r2SCAN+D3(BJ)-ATM predicts that the neutral phosphorus vacancy (site 1 of 2) in NaP₂S₆Y (P-1) (40-atom simulation cell, with respect to the elemental phases) (remark: doubtful: it includes the strain energy of another functional's geometry) has an energy of formation of 3.5 eV.

PET-OMat-S (machine-learned potential) gives MnPb₂Zr₆ (P-62m) a c44 of 62.24 GPa, a largest normal-mode wavenumber at the simulation cell's Brillouin-zone center of 211.8 cm⁻¹ and a ν (Hill average) of 0.287.

DFT (PBEsol) gives AgAlHg₂S₄ (I-42m) a lowest optical-branch frequency at the BZ center (negative for an imaginary mode) of 28.21 cm⁻¹.

HSE06 hybrid DFT predicts that F₂NiPt (R-3m) has a DOS within ~0.2 eV of EF of 0.134 states/eV per atom, a spin polarization ratio near the Fermi energy of -14.16 % and a maximum site-projected spin moment of 1.758 μ_B.

r2SCAN meta-GGA predicts that a neutral nickel antisite on the ruthenium site in NiRuSc₂ (Fm-3m) (32-atom simulation cell, with respect to the elemental phases) has an energy of formation of 0.5 eV.

PBEsol+SOC predicts that a (11-20)-oriented AlH₆Nd surface (R-3m) (6.3 Å thick layer) has an ionisation energy of 4.8 eV.

HSE06 hybrid DFT predicts that a (110)-oriented CaSr₄Te₅ surface (I4/mmm) (6.6 Å thick layer) has a calculated energy gap of 2.9 eV.

HISS gives Fe₃Ga₃HfIrRh₂Ti₂ (Cm) a calculated energy gap of 1.4 eV.

DFT (PBEsol) gives a (10-10)-oriented Co₃Ni₃V surface (P6₃/m) (11.4 Å thick layer) a γ_surf of 3.1 J/m^2.

PET-MAD-S 1.6+D3(BJ) (machine-learned potential) gives BrH₈IN₂ (P4mm) a Voigt–Reuss–Hill shear modulus of 8.88 GPa, an E_VRH of 22.27 GPa, an enthalpy of mixing ΔH_mix from the P4/nmm end members H₄NI and H₄NBr of 4.493 meV/atom and a ν (Hill average) of 0.254.

r2SCAN meta-GGA predicts that the (110) surface of Nb2CrMn (Fm-3m) (10.8 Å film) has a vacuum work function of 4.5 eV.

HSE06 hybrid DFT gives a substitutional silver impurity at the lithium site (site 2 of 2) in Föppl-structure dilithium peroxide (1/16 substitution) an energy of substitution of 6.0 eV.

r2SCAN meta-GGA predicts that ScGaO3 (R3) has a lattice parameter a of 5.151 angstrom and a lattice constant c of 14.71 angstrom.

PBEsol+DMFT predicts that Cl₆MnNi (P-31m) has a highest long-lived on-site d-electron moment in the paramagnetic (PM) phase of 3.166 μ_B and a largest instantaneous d-electron local moment of 3.361 μ_B.

DFT (PBEsol) predicts that a substitutional tin impurity at the gallium site (site 1 of 2) in FeGa₂Ir₄Zn (P4/mmm) (1/8 substitution) (remark: doubtful: the average over energy may be far from the value at the Fermi level itself, and can even change the other way) has a DOS within ~0.4 eV of EF of 0.472 states/eV per atom and a spin polarization ratio near the Fermi energy of -43.54 %.

r2SCAN+D3(BJ) predicts that a (110)-oriented mercury(II) sulfide surface (P4₂/mnm) (12.7 Å thick layer) has an ionisation energy of 5.9 eV. Experiment gives HgS (phase not stated) an ionisation energy of 5.9 eV (photoelectric threshold).

HSE06 hybrid DFT gives a (11-20)-oriented As₂Ca₂Ra surface (P-3m1) (7.3 Å thick layer) a calculated energy gap of 1.1 eV.

r2SCAN meta-GGA gives a (010)-oriented Al₂Ir₂NiZnZr₃ surface (Amm2) (18.3 Å thick layer) a DOS within ~0.2 eV of EF of 0.630 states/eV per atom.

DFT (PBEsol) gives the neutral platinum vacancy (4-fold site) in AlLaPt₄Zn₂ (R-3m) (32-site supercell) a DOS within ~0.4 eV of EF of 0.418 states/eV per atom.

r2SCAN+D3(BJ)-ATM predicts that a substitutional bismuth impurity at the silver site in delafossite silver indium oxide (1/7 substitution) (remark: doubtful: differences from other cells or methods may come from unequal k-meshes, smearings or other settings) has a maximum site-projected spin moment of 0.274 μ_B.

DFT-LDA gives a (110)-oriented Ir₃Sc₂Y surface (P4/mmm) (4.6 Å thick layer) (remark: doubtful) a DOS within ~0.2 eV of EF of 0.396 states/eV per atom.

DFT (PBEsol) gives a (100)-oriented CuFSeSr surface (P4/nmm) (6.0 Å thick layer) an electron affinity (EA) of 2.4 eV.

DFT (PBEsol) gives a slab cut parallel to the (100) plane of Pd₂Pt₂Sn (t_film ≈ 9 Å, surface ∥ parent {100}_tet, Ni replacing the outermost Pd) a net spin moment of 0.1 μ_B/atom.

r2SCAN+rVV10 predicts that a substitutional carbon impurity at the nitrogen site in r-boron nitride (R3m) (1/32 substitution) has an energy of substitution of 4.4 eV.

DFT-LDA gives a neutral silicon antisite on the magnesium site (site 2 of 2) in Mg₂Si₂Y (P4/mmm) (30-atom simulation cell, with respect to the elemental phases) (remark: doubtful: it includes the strain energy of another functional's geometry) an energy of formation of 1.0 eV.

rVV10 gives Hf₂S₄Se₂V (C2/m) an E_f of -1.3 eV per atom.

DFT (PBEsol) gives a (110)-oriented FeMoTi₂ surface (P4/mmm) (6.4 Å thick layer) a γ_surf of 2.7 J/m^2.

r2SCAN meta-GGA gives the neutral carbon vacancy (next to 3 Ta and 3 Ti) in C₆Ta₃Ti₂W (P-1) (24-atom simulation cell, with respect to the elemental phases) an energy of formation of 1.0 eV.

r2SCAN+D3(BJ) gives the neutral zinc vacancy (next to 3 Sc and 6 Zn) in ScZn₂ (P-62m) (27-site supercell) a DOS within ~0.4 eV of EF of 0.545 states/eV per atom.

HSE06 hybrid DFT gives a slab cut parallel to the (110) plane of AgAuMgY (roughly 7 Å in thickness, outermost Ag sites occupied by Hg) a vacuum work function of 3.5 eV.

PET-OMAD-S+D3(BJ) (machine-learned potential) gives Au₂BrCs₃ (P4/mmm) an E_f of -0.8 eV per atom.

vdW-DF-C09 gives an atomically thin sheet of Hf₂Se₆Ta (R-3) (layer count 4) a vacuum work function of 5.1 eV.